amorphous InGaZnO4 cooled from the melt at 3 K/ps, O atom (bonded to 3 In and 1 Ga; 2.61 Å from the defect) at interstitial H (charge -1; as a hydroxyl; nearest metals In at 2.5 Å, Zn at 2.6 Å, In at 2.6 Å, Ga at 2.8 Å and Zn at 2.8 Å) by DFT (r2SCAN) (remark: such values missed their lab check; a learned potential made the glass; it may ionize in a larger cell; metals trap two of the electrons, and in HSE06 such forms are almost never as stable as charge +1) => ¹⁷O quadrupolar coupling constant C_Q -1.81 MHz, quadrupole asymmetry parameter η 0.60